DFT-PBEsol run on GaAl2P2As (Imm2, no. 44), +1.5% shear strain between [001] and [100] finished: energy relative to the unstrained structure = 0.864 meV/atom, shear stress τ = 0.875 GPa
DFT-PBEsol run on CsSnBr2I (Amm2, no. 38), +2% uniaxial strain along [001] finished: energy relative to the unstrained structure = 1.079 meV/atom, longitudinal stress in uniaxial tension (+) or compression (−) = 0.430 GPa
DFT-PBE run on Al2Cu (P-3m1, no. 164), +2.4% biaxial strain in the (0001) plane, other dimensions held (remark: doubtful) finished: energy relative to the unstrained structure = 10.51 meV/atom
DFT-PBE run on HfSiC2 (P63mc, no. 186), +1.6% biaxial strain in the (0001) plane finished: energy relative to the unstrained structure = 5.962 meV/atom, average in-plane normal stress (+ tensile, − compressive) = 4.851 GPa
CHGNet 0.3.0 (machine-learned potential) run on trigonal Li2ZrF6, +1% biaxial strain in the (0001) plane, other dimensions held finished: energy relative to the unstrained structure = 0.869 meV/atom, average in-plane normal stress (+ tensile, − compressive) = 1.127 GPa
Tersoff (force field) run on hexagonal-diamond Ge, -1% uniaxial strain along [11-20] finished: energy relative to the unstrained structure = 1.016 meV/atom, longitudinal stress in uniaxial tension (+) or compression (−) = -1.436 GPa
DFT-r2SCAN run on ScOs2 (P63/mmc, no. 194), +1% uniaxial strain along [1-100] (remark: doubtful: the k-mesh, or the interpolation on it, may be too coarse) finished: energy relative to the unstrained structure = 1.096 meV/atom, longitudinal stress in uniaxial tension (+) or compression (−) = 1.778 GPa
PET-OMat-S (machine-learned potential) run on rutile FeF2 (P42/mnm), +2% uniaxial strain along [100], other dimensions held finished: energy relative to the unstrained structure = 1.726 meV/atom, longitudinal stress in uniaxial tension (+) or compression (−) = 2.163 GPa
MACE-MPA-0 (machine-learned potential) run on LaI2, freestanding sheet, +1.6% biaxial strain in its plane finished: energy relative to the unstrained structure = 4.790 meV/atom, mean in-plane stress (σxx + σyy)/2 (negative in compression) = 0.890 N/m
PET-OMat-S+D3(BJ) (machine-learned potential) run on GeSi4C5 (I-4m2, no. 119), +2.4% uniaxial strain along [110], other dimensions held finished: energy relative to the unstrained structure = 7.195 meV/atom, longitudinal stress in uniaxial tension (+) or compression (−) = 8.940 GPa
PBE+D3(BJ) run on In4Te2SeS (P3m1), +4.5% biaxial strain in the (0001) plane, other dimensions held finished: energy relative to the unstrained structure = 26.94 meV/atom, average in-plane normal stress (+ tensile, − compressive) = 2.792 GPa
DFT-PBEsol run on GaAl3N4 (P-4m2), -1.2% biaxial strain in the (110) plane finished: energy relative to the unstrained structure = 2.732 meV/atom, average in-plane normal stress (+ tensile, − compressive) = -3.407 GPa
DFT-r2SCAN run on chalcopyrite ZnGeAs2 (I-42d, no. 122), -3% uniaxial strain along [001] finished: energy relative to the unstrained structure = 5.006 meV/atom, longitudinal stress in uniaxial tension (+) or compression (−) = -2.261 GPa
DFT-PBEsol run on Ba2ZrTiO6 (P4/mmm, no. 123), +1% biaxial strain in the (100) plane finished: energy relative to the unstrained structure = 2.765 meV/atom, average in-plane normal stress (+ tensile, − compressive) = 3.325 GPa
EAM (force field) run on hcp Ag (P63/mmc), +1.5% biaxial strain in the (11-20) plane finished: energy relative to the unstrained structure = 3.532 meV/atom, average in-plane normal stress (+ tensile, − compressive) = 2.191 GPa
DFT-PBE run on cubic perovskite CsMgF3, +2.4% biaxial strain in the (001) plane, other dimensions held finished: energy relative to the unstrained structure = 7.177 meV/atom, average in-plane normal stress (+ tensile, − compressive) = 2.856 GPa
PBE+D3(BJ) run on CdHgI4 (P-4m2, no. 115), -2.25% biaxial strain in the (001) plane finished: energy relative to the unstrained structure = 2.850 meV/atom, average in-plane normal stress (+ tensile, − compressive) = -0.495 GPa
MACE-MPA-0 (machine-learned potential) run on rutile-type IrO2, +1.5% biaxial strain in the (110) plane finished: energy relative to the unstrained structure = 8.529 meV/atom, average in-plane normal stress (+ tensile, − compressive) = 7.972 GPa
PBE+D3(BJ) run on In3Ga5Te3Se5 (P3m1, no. 156), -0.8% biaxial strain in the (11-20) plane finished: energy relative to the unstrained structure = 0.701 meV/atom, average in-plane normal stress (+ tensile, − compressive) = -0.458 GPa
PET-OMat-S (machine-learned potential) run on CoNiSi2 (Pmc21, no. 26), -2.4% biaxial strain in the (001) plane, other dimensions held finished: energy relative to the unstrained structure = 17.72 meV/atom, average in-plane normal stress (+ tensile, − compressive) = -10.49 GPa
SevenNet-0 (machine-learned potential) run on In3AlSb4 (Pmm2), +1.5% biaxial strain in the (100) plane, other dimensions held finished: energy relative to the unstrained structure = 4.143 meV/atom, average in-plane normal stress (+ tensile, − compressive) = 1.223 GPa
PET-OMat-S (machine-learned potential) run on Al4Hf3C6 (R-3m, no. 166), -0.75% biaxial strain in the (0001) plane finished: energy relative to the unstrained structure = 2.018 meV/atom, average in-plane normal stress (+ tensile, − compressive) = -3.639 GPa
DFT-PBEsol run on HfZrV2Si2Ge2 (Pmm2, no. 25), -2.25% uniaxial strain along [001] (remark: doubtful) finished: energy relative to the unstrained structure = 1.451 meV/atom
DFT-PBEsol run on Pb3CdTe4 (Imma, no. 74), -2.4% biaxial strain in the (100) plane, other dimensions held finished: energy relative to the unstrained structure = 16.99 meV/atom, average in-plane normal stress (+ tensile, − compressive) = -3.740 GPa